First-principles data

Within r²SCAN, Fe_N in niobium mononitride (P-6m2, no. 187) (element-rich limits at μ_i = μ_i(pure element) or where a vacancy formation energy reaches zero, other compounds neglected) (remark: not checked against measurements) is found to have a heat of solution of bulk iron at the Nb-rich limit of 6.30 eV and a heat of solution of bulk iron at the N-rich limit of 8.96 eV.
a shorted capacitor of polar (Pca21) Hf0.5Zr0.5O2 (001) between RuAl(110) electrodes (8 cation planes thick, ordered alloy, CsCl-type RuAl strained to fit the film, abrupt single-domain model, polarization counted from cubic fluorite, with 1/2 F added for each outermost cation at its top interface, polarized toward the top interface) was studied in LDA on r²SCAN+rVV10 geometries (remark: not checked against measurements), where its Φ_n(top interface) − Φ_n(stoichiometric top interface) equals 0.45 eV.
An O atom (neighbours In at 2.17 Å (which has 6 O), In at 2.19 Å (6 O), In at 2.35 Å (6 O), In at 2.40 Å (5 O); 3.86 Å from the defect) at an O vacancy (charge 0; the missing O was bonded to 4 In; nearest metals In at 1.8 Å, In at 2.0 Å, In at 2.4 Å, In at 2.7 Å and In at 3.6 Å) in amorphous multicomponent oxide with In, Ga and Zn cations in a mole ratio of 4:1:1 (broadening of 1 eV, energy axis shifted so the ZnO peak matches experiment) was studied in r²SCAN with half a core hole (remark: not checked against measurements; a learned potential made the glass; it may ionize in a larger cell), where its O K-edge absorption cross section at the 1st of 2 peaks equals 1.12 Mb and its σ_peak (O K-edge, 2nd of 2 peaks) equals 1.15 Mb.
amorphous W64B20N16 with one W atom replaced by Ti (sample mean, one value per site) was studied in RPBE on r²SCAN geometries (remark: not checked against measurements; a learned potential made the glass), where its substitutional energy with respect to bulk titanium and bulk tungsten equals -1.09 eV.
gaseous BH(iPr)2 (name: diisopropylborane) was studied in binary-encounter-Bethe (BEB) theory on Hartree-Fock orbitals with an ωB97M-V threshold (remark: not checked against measurements), where its total EI cross section (70 eV) equals 18.4 Å², its total EI cross section (100 eV) equals 17.9 Å², its total EI cross section (200 eV) equals 14.1 Å², its total EI cross section (500 eV) equals 8.21 Å² and its total EI cross section (1000 eV) equals 4.96 Å².
gaseous CClI3 (name: chlorotriiodomethane) was studied in G0W0@ωB97X-D3(BJ)//ωB97X-D3(BJ), where its binding energy of occupied level 1, counted from the highest, with levels of like energy grouped equals 9.4 eV, its binding energy of occupied level 2, counted from the highest, with levels of like energy grouped equals 9.7 eV, its binding energy of occupied level 3, counted from the highest, with levels of like energy grouped equals 10.4 eV, its binding energy of occupied level 4, counted from the highest, with levels of like energy grouped equals 10.6 eV, its binding energy of occupied level 5, counted from the highest, with levels of like energy grouped equals 11.8 eV and its binding energy of occupied level 6, counted from the highest, with levels of like energy grouped equals 14.5 eV.
The Ta-O pair (Ta on Mo's site and interstitial O) in molybdenum (Im-3m, no. 229) (108-site supercell, pair separation 1.94 Å, 3 common host neighbors, O coordinated by 4 Mo) was studied in r²SCAN, where its shortest oxygen-molybdenum distance equals 1.93 Å.
Within harmonic transition-state theory on RPBE//rev-vdW-DF2, the reaction Co(tmeda)(C2H5)Cl* → Co(tmeda)(C2H4)Cl* + H* on Co(0001) (tmeda: tetramethylethylenediamine) (remark: the barrier may be far too high, as the path may not begin at the reactant's lowest pose; further bonds break past the saddle) is found to have a log10 of the forward rate coefficient in s⁻¹ at 200 °C of -8.7, a log10 of the forward rate coefficient in s⁻¹ at 300 °C of -5.1 and a log10 of the forward rate coefficient in s⁻¹ at 400 °C of -2.6.
Within transition-state theory on HSE06-D3(BJ)//r²SCAN+rVV10, the etch step (*C)2(*CH)CH + H2O(g) → (*C)(*CH)CH(OH) + *CH (H2O breaking the C-C back bond) on H-terminated diamond(100)-(2×1), one H per dimer atom (1.01 nm² supercell) (remark: r2SCAN+rVV10 missed its lab check on barriers) is found to have a log₁₀[r(1 Torr, 25 °C)/s⁻¹] for reaction from the gas phase (r per free site) of -87.2, a log₁₀[r(1 Torr, 250 °C)/s⁻¹] for reaction from the gas phase (r per free site) of -48.4, a log₁₀[r(1 Torr, 600 °C)/s⁻¹] for reaction from the gas phase (r per free site) of -27.6 and a log10(k/s⁻¹) for barrier crossing from the adsorbed state at 25 °C of -81.1.
The band of the symmetric C-H stretch of CH2 bonded to C and N (2 modes per cell) at the reacting site after the step O-H* + Hf(NEtMe)4 → O-Hf(NEtMe)3* + HNEtMe on Ge(100)-(2×1), with one OH and one H on each dimer, and every OH on the same side of the row (1.3 nm² cell) was studied in r²SCAN+rVV10 (remark: not checked against measurements; the product may have lower forms), where its infrared intensity per cell for polarization perpendicular to the surface equals 11 km/mol.
TiI4(g) + 2 SiH3N(CH3)2(g) → TiSi(s) + SiI4(g) + 2 HN(CH3)2(g) + 2 H2(g) was studied in rev-vdW-DF2 (remark: this method missed its lab check, putting depositions too far uphill), where its E_elec(products) − E_elec(reactants) equals 0.61 eV, its Gibbs free energy of reaction at 200 °C and 1 bar partial pressure of each gas equals -0.26 eV, its Gibbs free energy of reaction at 300 °C and 1 bar partial pressure of each gas equals -0.45 eV and its Gibbs free energy of reaction at 400 °C and 1 bar partial pressure of each gas equals -0.64 eV.
Within r²SCAN+rVV10, ruthenocene adsorbed on clean TiC(100) (molecular adsorbate, areal density 0.82 nm⁻²) is found to have a Q_Bader(adsorbate), net of -0.01 e and an adsorbate-induced work-function shift, Δφ of -0.46 eV.